Within DFT-r2SCAN, Ti₃TaIn₂ (P3̄m1) is found to have a net spin moment of 0.00 μ_B/atom. UIrGe₂ (Immm) was studied in DFT-r2SCAN, where its net spin moment equals 0.00 μ_B/atom. AcPtPuO6 (P-31c) was studied in DFT-r2SCAN, where its net spin moment equals 0.33 μ_B/atom. Within DFT-r2SCAN, CsOsNbO₆ (Imma) is found to have a net spin moment of 0.22 μ_B/atom. Sc2Zr4In3 (C2/m) was studied in DFT-r2SCAN, where its net spin moment equals 0.00 μ_B/atom. Cs2KSb2 (C2/c) was studied in r2SCAN+rVV10, where its net spin moment equals 0.20 μ_B/atom. Sr₃ZnBi (C2/m) was studied in r2SCAN+rVV10, where its net spin moment equals 0.00 μ_B/atom. Within DFT-r2SCAN, SrRhPF (P4/nmm) is found to have a net spin moment of 0.09 μ_B/atom. Within DFT-r2SCAN, Ba2Cu2SbO6 (C2/m) is found to have a net spin moment of 0.09 μ_B/atom. Within DFT-r2SCAN, Rb₃AgF₈ (P6₃mc) is found to have a net spin moment of 0.00 μ_B/atom. Within r2SCAN+rVV10, Y3RuBi (P21/m) is found to have a net spin moment of 0.04 μ_B/atom. Within r2SCAN+U, Ni₄TiGeO₈ (F4̄3m) is found to have a net spin moment of 0.00 μ_B/atom. Within DFT-r2SCAN, CsKHgF₆ (P3m1) is found to have a net spin moment of 0.00 μ_B/atom. Within r2SCAN+rVV10, Na₂CePaTe₄ (P2/m) is found to have a net spin moment of 0.38 μ_B/atom. Within r2SCAN+U+rVV10, Rb₂SrMnI₆ (R3̄) is found to have a net spin moment of 0.00 μ_B/atom. La₂Cu₂O₅ (C2/c) was studied in DFT-r2SCAN, where its net spin moment equals 0.00 μ_B/atom. KCuTiTeSe2 (Cmcm) was studied in r2SCAN+rVV10, where its net spin moment equals 0.00 μ_B/atom. Within r2SCAN+U, TlPu(CO₃)₂ (C2/c) is found to have a net spin moment of 0.00 μ_B/atom. Lu₂Co₇ (R3̄m) was studied in DFT-r2SCAN, where its net spin moment equals 1.17 μ_B/atom. Gd2ReB6 (Pbam) was studied in DFT-r2SCAN, where its net spin moment equals 1.54 μ_B/atom. Ta₃Mo₂Fe (P4/mmm) was studied in DFT-r2SCAN, where its net spin moment equals 0.00 μ_B/atom. Within r2SCAN+U, RbKUBr₆ (P3̄1c) is found to have a net spin moment of 0.22 μ_B/atom. Cs₃SrAs₂O₆ (P3̄m1) was studied in DFT-r2SCAN, where its net spin moment equals 0.08 μ_B/atom. Within r2SCAN+U, KNa₂PuO₅ (Immm) is found to have a net spin moment of 0.00 μ_B/atom.